crystal, symmetry, system, measured, method, remark, result
cubic Ta4Ba3O12, Im-3m, -, -, r2SCAN, -, λ_dip (reflectance) 600 nm; R_min at the reflectivity dip 0.0 %
tetragonal Ir2Ru, I4/mmm, -, -, r2SCAN, -, V_zz at the Ir nucleus 1.95 ×10²¹ V/m²; asymmetry parameter of the electric field gradient at Ir 0.00
BaRh(SO4)2, P-1, -, -, r2SCAN, -, energy offset ΔE to the next same-spin valence band 0.10 eV
orthorhombic SnZn2O4, Cmmm, "Cl_{O} defect, 4g (0.25, 0, 0), in the defect's most favourable growth limit", -, r²SCAN with HSE06 band edges, further charges may be stable, defect formation energy at the valence band maximum (q = +1) -0.98 eV
LaSb(100)/PbF2(110) interface, -, -, -, r²SCAN+rVV10 with HSE06 band edges, this method failed a lab check: a barrier's change between two metals on one substrate, E_c − E_F at the interface 1.34 eV
RbLuMnSe3, Cmcm, -, -, r²SCAN + spin-orbit coupling, -, orbital contribution to the Mn magnetic moment with spins oriented along [0.04 1 0] 0.022 μB; Mn orbital magnetic moment (spin quantization axis along [1 0 0]) 0.021 μB
tetradymite (Bi2Te2S), R-3m, -, -, r²SCAN + spin-orbit coupling, "The undoped crystal's own electrons and holes change the coefficient by 10 μV/K or more up to 10¹⁸ per cm³ at 300 K, up to 10¹⁹ at 600 K and up to 10²⁰ at 900 K, and the second set's often at heavier doping and lower temperature too. Those values, of which some even have their sign reversed, hang on the gap, and on giving electrons and holes the same relaxation time. r2SCAN usually makes a gap too narrow. HSE06 gives these bands a gap of 0.18 eV", "thermopower S (undoped, T = 600 K) -56 μV/K; thermopower S (undoped, T = 900 K) -31 μV/K"
hexagonal Pd2YBa3O9, P63/mmc, -, -, r2SCAN, -, spin wave stiffness D 252 meV Å²; exchange stiffness coefficient 0.42 pJ/m
hematite (Fe2O3), -, -, "magnetic anisotropy constant -0.007 MJ/m³ (α, 298 K)", r²SCAN + spin-orbit coupling, -, magnetic anisotropy constant K -0.19 MJ/m³; magnetocrystalline anisotropy energy -0.031 meV per magnetic atom
tetragonal Sn6Ir4La, I-42m, Ir-193 Mossbauer data, -, r2SCAN, -, electric quadrupole splitting at the iridium nucleus -1.13 mm/s; V_zz at the Ir nucleus -7.00 ×10²¹ V/m²; asymmetry parameter of the electric field gradient at Ir 0.56
monoclinic ZnI2O6, P21, -, -, r2SCAN, -, root-mean-square displacement of Zn along one axis at 0 K 0.046 Å; root-mean-square displacement of I along one axis at 0 K 0.036 Å; root-mean-square displacement of O along one axis at 0 K 0.065 Å
rhombohedral InCdAsS, R3m, V_{Cd} defect, -, DD-RSH-CAM, further charges may be stable, (-2/-1) defect level above the top of the valence band 0.56 eV; (-2/-1) defect level below the bottom of the conduction band 0.53 eV